1. Ni at the Σ7 (21-30)[0001] symmetric tilt grain boundary in hcp Ru, substituting on the most open Ru site, one solute atom per 0.61 nm²: r²SCAN (remark: this method missed its lab check) segregation energy relative to a substitutional site in bulk Ru (negative = favorable segregation) -0.10 eV
2. Ta at the Ru(0001)/β-Si₃N₄(0001) coincidence interface, substitution at the most open Ru site, coverage one solute per 1.58 nm², 25 and 3 surface cells matched, relative rotation 30°, Si₃N₄ strained 2.6% and 2.6%: r²SCAN (remark: not checked against measurements; an idealized interface, with no sites tried inside the Si3N4) segregation energy relative to a substitutional site in bulk Ru (negative = favorable segregation) -0.53 eV
3. interfacial Mo in the Ru(0001)/N-TiN(111) coincidence interface (N-terminated TiN), one impurity atom per 1.01 nm², near-coincidence match of 16:13 surface cells, in-plane rotation 13.9°, misfit accommodated by straining TiN 0.3% and 0.3%: RPBE (remark: not checked against measurements; an idealized interface, with no sites tried inside the TiN) E_seg,min (from a bulk Ru substitutional site, negative if bound) -0.95 eV